DFT results

HfZrMoN3 [P63mc] by N12 -> density of states within about 0.4 eV of the Fermi level 0.489 states/eV per atom
Zr3O2 [R-3c] by MS1 -> density of states within about 0.4 eV of the Fermi level 0.272 states/eV per atom
HfZrMoZn [P4mm] by DFT-HSE06 -> density of states within about 0.4 eV of the Fermi level 0.708 states/eV per atom
TaMnCo2 [Fm-3m], Mo substituting for Mn, 1 in 8 by OFR2 -> density of states within about 0.4 eV of the Fermi level 0.530 states/eV per atom, spin polarisation near the Fermi level 59.84 %, net spin moment of the cell 45.98 μB, largest spin moment on one atom 3.535 μB
platinum nickel arsenide Pt₅NiAs [Pmmm, no. 47], Sn substituting for As, substitution level 1/4 by DFT-r2SCAN (remark: doubtful: the cells may be in different spin or electronic states, so their differences needn't come from the stated change) -> density of states within about 0.4 eV of the Fermi level 0.675 states/eV per atom, largest spin moment on one atom 1.341 μB
Ni-Zn-Ga compound NiZnGa [P4₂/mmc, no. 131] by DFT-r2SCAN -> density of states within about 0.4 eV of the Fermi level 0.352 states/eV per atom
titanium selenide Ti₅Se₄ [I4/m, no. 87], Bi substituting for Ti (7-fold site), 6.67% Bi-doped by DFT-PBEsol -> density of states within about 0.4 eV of the Fermi level 0.701 states/eV per atom
Cs5Hg19 [I4/m], Al substituting for Hg (4-fold site), 1 in 19 by DFT-PBEsol -> density of states within about 0.4 eV of the Fermi level 0.436 states/eV per atom
ScZrN [P3m1], P substituting for N, 1 in 9 by r2SCAN+D3(BJ)-ATM -> density of states within about 0.4 eV of the Fermi level 0.689 states/eV per atom
Fe-Ir compound FeIr₃ [Pm3̄m, no. 221], Co substituting for Fe, substitution level 1/8 by DFT-r2SCAN -> density of states within about 0.4 eV of the Fermi level 0.880 states/eV per atom, spin polarisation near the Fermi level 15.47 %, net spin moment of the cell 30.16 μB, largest spin moment on one atom 3.289 μB
Al₂B₆P₂Sb₅As [Cm, no. 8] by DFT-HSE06 -> density of states within about 0.4 eV of the Fermi level 0.054 states/eV per atom
magnesium platinum antimonide Mg₂Pt₅Sb [Pbam, no. 55] by DFT-r2SCAN -> density of states within about 0.4 eV of the Fermi level 0.346 states/eV per atom